Computed values

Formula & Space group & Case & Functional & Remark & Result \\
\hline
Sr3CoIrO6 & R-3c & Rh substituting for Ir, 1 in 4 & r2SCAN+rVV10 & - & electronic density of states near the Fermi level (within about 0.4 eV) 0.382 states/eV per atom; near-EF spin polarization -83.10 %; total magnetization of the cell 16 Bohr magnetons; maximum spin magnetic moment on a single atom 2.780 Bohr magnetons \\
cubic Li2S & - & (110) surface plane, slab thickness = 22.1 Å & PBEsol & - & specific surface energy 0.58 J/m2 \\
Ti3Ga2N (titanium gallium nitride) & P4_132, no. 213 & - & r2SCAN+rVV10 & doubtful: it includes the strain energy of another functional's geometry & ΔEf -1.06 eV/atom \\
La2HfRh4Ge3 & P-4m2 & - & MVS & - & electronic density of states near the Fermi level (within about 0.4 eV) 0.552 states/eV per atom \\
intermetallic TiCoAl2 & R-3m, no. 166 & (11-20) surface plane, slab thickness = 8.3 Å & r2SCAN & - & specific surface energy 1.51 J/m2 \\
intermetallic RhPdCuIn & F-43m, no. 216 & - & PBEsol & - & electronic density of states near the Fermi level (within about 0.4 eV) 0.351 states/eV per atom \\
TiNiCu4Al2 & Pmmm & - & HSE06 & - & electronic density of states near the Fermi level (within about 0.4 eV) 0.398 states/eV per atom \\
MoNbSSe3 & Pmm2, no. 25 & neutral Mo-on-Nb antisite (Mo_Nb) (next to 6 Se), vs. pure elements, 24 atoms/cell & LDA & doubtful: it includes the strain energy of another functional's geometry & defect formation enthalpy ΔHf 0.53 eV \\
CaAlSiH & P3m1 & (11-20) surface, 4.1 Å film & HSE06 & - & specific surface energy 0.96 J/m2 \\
O1-NiO2 & P-3m1 & Co substituting for Ni, 1 in 18 & TM & - & total magnetization of the cell 1 Bohr magnetons; maximum spin magnetic moment on a single atom 0.773 Bohr magnetons \\
intermetallic Pt2CuAl & I4/mmm, no. 139 & (100) surface plane, slab thickness = 4.0 Å & PBEsol & - & specific surface energy 2.11 J/m2 \\
Y2FeCo3 & P63/mmc & (10-10) surface, 8.8 Å film & HSE06 & - & calculated E_gap 0.00 eV \\
intermetallic Pd5Al6 & C2/m, no. 12 & Si-on-Al substitution (Si_Al) (12-fold site), on 1 of 30 sublattice sites & HSE06 & - & substitution energy 0.97 eV \\
BiTlSSe & R3m, no. 160 & Cd-on-Tl substitution (Cd_Tl), on 1 of 7 sublattice sites & r2SCAN & - & substitution energy 0.94 eV \\
Ba2IrO6 (barium iridium oxide) & P6_3mc, no. 186 & - & PBEsol & - & electronic density of states near the Fermi level (within about 0.4 eV) 0.579 states/eV per atom \\
D022 NbAl3 & I4/mmm & Sn substituting for Nb, 1 in 9 & PBEsol & - & electronic density of states near the Fermi level (within about 0.4 eV) 0.303 states/eV per atom \\
Cu2Sn3 & - & (0001) film, about 13 Å thick, with In for the outermost Sn & HSE06 & - & calculated E_gap 0.00 eV \\
Ti2IrGe2 (titanium iridium germanide) & P4/mnc, no. 128 & - & PET-OMat-S (machine-learned potential) & - & lowest optical-branch frequency at the BZ center (negative for an imaginary mode) 59.61 cm-1 \\
TaNbMoP3 (tantalum niobium molybdenum phosphide) & Cm, no. 8 & (010) surface plane, slab thickness = 6.5 Å & HSE03+SOC & - & work function φ 4.27 eV \\
intermetallic ZrPd5Zn4 & P4/mmm, no. 123 & - & SevenNet-0 (machine-learned potential) & doubtful: it relaxed to a cell whose proportions differ from the given one's by over 8% & ΔEf -0.56 eV/atom \\
intermetallic VPd & P4/mmm, no. 123 & - & PBEsol & - & bulk modulus 222 GPa \\
intermetallic YCoAl5 & P4/mmm, no. 123 & - & AM05 & - & electronic density of states near the Fermi level (within about 0.4 eV) 0.317 states/eV per atom \\
K2MgSnTe4 (potassium magnesium tin telluride) & I-42m, no. 121 & (100) surface plane, slab thickness = 12.8 Å & PET-OMat-S+D3(BJ) (machine-learned potential) & - & specific surface energy 0.33 J/m2 \\
intermetallic TaMo6 & R-3, no. 148 & (11-20) surface plane, slab thickness = 17.6 Å & r2SCAN+SOC & - & work function φ 4.25 eV \\